DFT results

At the LAK on r2SCAN geometries level, a Zn atom (neighbours O at 1.91, 2.02, 2.14 and 2.22 Å; H at 1.76 Å; nearest metal Zn at 2.72 Å; 1.76 Å from the defect) at interstitial H (charge -1; as H on metal; nearest metals Zn at 1.8 Å, In at 1.9 Å, Zn at 3.0 Å, Zn at 3.1 Å and In at 3.2 Å) in amorphous In-Ga-Zn-O (In:Ga:Zn = 4:2:3) (remark: such values missed their lab check; a learned potential made the glass; usually not the lowest form at this charge) shows a QCC C_Q for Zn-67 of -23.1 MHz and an asymmetry parameter η of the electric field gradient tensor of 0.68.